Crystal  Symmetry  System  Theory  Remark  Result
bare (101) surface of anatase TiO2  -  ordered monolayer of the thiol C11H24S (R-SH → RS* + H*, R = undecyl, H* on a surface anion), surface density 5.17 molecules per nm², 2 in each cell  rev-vdW-DF2  protons moved, so the layer isn't quite the equation's product  number of gauche defects in the tails 0 per cell; mean number of adsorbate–substrate bonds 1 per molecule; average adsorbate–substrate bond length d(S–Ti) 2.60 angstrom
Os2Al3  I4/mmm  Al on Os's site  RPBE + dilute-defect thermodynamics  not checked against measurements; uses lower magnetic states in which it wasn't relaxed  Arrhenius formation energy at 300 °C at exact stoichiometry 1.28 eV; E_f^eff (300 °C, 0.2 at.% excess Al) 0.00 eV; E_f^eff (300 °C, 0.2 at.% excess Os) 2.57 eV
Si(001)-(2×1):Cl at an in-plane strain of −3.0%  -  reaction SiH4(g) + Cl* → H* + SiH3Cl(g) (exchange with a surface group; the two bonds swap partners) at a surface Si atom, 2.22 nm² surface cell  transition-state theory on rev-vdW-DF2//r2SCAN+rVV10  not checked against measurements  log10 of the rate in s⁻¹ per unoccupied site for gas-phase reactant at 1 Torr crossing the barrier at 400 °C -8.7; log10 of the rate in s⁻¹ per unoccupied site for gas-phase reactant at 1 Torr crossing the barrier at 600 °C -6.0; log10 of the rate in s⁻¹ per unoccupied site for gas-phase reactant at 1 Torr crossing the barrier at 800 °C -4.3; log10 of the rate in s⁻¹ per unoccupied site for gas-phase reactant at 1 Torr crossing the barrier at 1000 °C -3.0
low-density a-InGaZnO4 model with ρ = 4.75 g·cm⁻³  -  O atom (neighbours Ga at 1.92 Å (which has 5 O), In at 2.08 Å (4 O), In at 2.10 Å (4 O); 2.61 Å from the defect) at interstitial H (charge -1; as H on metal; nearest metals Zn at 1.6 Å, In at 2.1 Å, Zn at 2.1 Å, Ga at 3.0 Å and In at 3.2 Å)  HSE06 ΔSCF on r2SCAN geometries  not checked against measurements; a learned potential made the glass; usually not the lowest form at this charge; without the cell's charged background, about 0.2 eV higher per unit of positive charge  O 1s chemical shift in binding energy, referenced to the average of all O sites in the defect-free film -0.33 eV
δ-ZnCl2 cut to expose its (100) plane  -  reaction Zn* + 2 Cl* → Zn vacancy + ZnCl2(g) at a top Zn atom (originally bonded to 4 Cl), 1.82 nm² surface cell  RPBE//r2SCAN+rVV10  not checked against measurements  desorption energy of the etching product 1.17 eV
zinc oxide ZnO  No. 186  I1 stacking fault on (0001), ε_∥ = −2% (biaxial, in-plane, tension positive), repeat distance 51 Å  TASK on r2SCAN geometries  not checked against measurements  calculated bandgap of the fault-free crystal 2.184 eV
gaseous Zr2F8, the dimer of ZrF4  -  from the crystal with space group P42/m, 8 formula units per primitive cell  rev-vdW-DF2  -  μ 0.00 D; lowest harmonic wavenumber 26 1/cm
an extra Cu atom in amorphous SiOₓ with x = 1.75  -  charge +1, mean over cells  PBEsol on r2SCAN geometries  not checked against measurements; the glass is a bond-switching model  energy barrier to migrate 10 Å from the most stable site 0.79 eV
Ca:ZrO2, tetragonal P42/nmc, 3.12% cation-site substitution with 1.56% compensating and 3.12% additional uncompensated O-site vacancies  -  fully relaxed, single Zr31CaO61 SQS  r2SCAN+rVV10  not checked against measurements  shortest edge length of the pseudo-cubic unit cell 5.085 angstrom; middle pseudocubic lattice parameter 5.087 angstrom; largest pseudocubic lattice parameter 5.181 angstrom
Ru  No. 225  stretched along [111], otherwise unconstrained  r2SCAN  past the first instability in r2SCAN  relative change in volume ΔV/V_0 under 5% tensile strain 3.3 %; relative change in volume ΔV/V_0 under 7.5% tensile strain 5.1 %; relative change in volume ΔV/V_0 under 10% tensile strain 6.9 %; relative change in volume ΔV/V_0 under 12.5% tensile strain 8.7 %; relative change in volume ΔV/V_0 under 15% tensile strain 10.4 %; relative change in volume ΔV/V_0 under 17.5% tensile strain 12.1 %
polar o-phase of Hf0.5Zr0.5O2 (Pca2₁)  -  ε_biax = -3%, (111) film, one Hf16Zr16O64 SQS, monodomain, axes: 1 long, 3 along P (P = 0 in fluorite)  PBEsol  not checked against measurements  elastic constant C11 443 GPa; elastic constant C22 409 GPa; elastic constant C33 374 GPa; elastic constant C23 140 GPa; elastic constant C13 147 GPa; elastic constant C12 194 GPa
Ir  Fm-3m  Ti-O pair (Ti on Ir's site and O off-centre on a vacant Ir site), 108-site supercell  PBEsol on rescaled r2SCAN geometries  the same calculation in r2SCAN missed its lab check on indium's pairs in Cu and Ag; may include binding to the vacancy beside O; the interaction reaches far, so further shells and periodic images may matter  binding energy E_b in the most energetically favorable arrangement identified (positive values indicate attraction) 0.794 eV
zinc-blende GaAs  F-43m  Zr on Ga's site, charge +1  HSE06  from a small supercell, whose images affect the defect strongly  Zr self-force constant (same in all directions) 13.0 eV/Å²
trimethylsilylated α-cristobalite SiO2(101) (2.4 OSiMe3/nm², 2.4 OH/nm²)  -  C atom (in a molecule with no bond to the surface; bonded to H and 2 C; one of 3 alike) of intact adsorbed pyridine, adsorbed at a surface density of 0.61 × 10¹⁴ per cm²  r2SCAN+rVV10  one of several forms of this termination  carbon–hydrogen bond length 1.08 angstrom; internuclear distance of the carbon-carbon bond 1.39 angstrom; height above the topmost non-hydrogen atom of the adsorbate-free surface 1.1 angstrom
one Mo atom on free-standing monolayer 1T-PtSe2 with one Se vacancy in the upper face  -  -  HSE06+rVV10 on r2SCAN+rVV10 geometries  not checked against measurements; from below, a trap on the path costs more to leave; assumes that the spin changes freely  E_a for penetration of the sheet from above, from the landing site 2.80 eV; E_a for penetration of the sheet from below, from the landing site 0.26 eV
hafnium zirconium oxide HfZrO4  No. 7  pair made of fluorine replacing oxygen and fluorine replacing oxygen, chemically ordered alloy, most stable configuration at every charge state  r2SCAN  the pair may not be bound; not checked against measurements  algebraically smallest eigenvalue of P_ij, the elastic dipole tensor, in the +2 charge state with E_F at the valence-band edge (positive if the crystal expands) -3.3 eV; middle eigenvalue of the elastic dipole tensor, charge state +2, E_F at the valence band maximum (positive for lattice expansion) 3.3 eV; largest eigenvalue of the defect force-dipole tensor at charge +2, with the Fermi level at the valence band edge (positive when the defect expands the lattice) 5.1 eV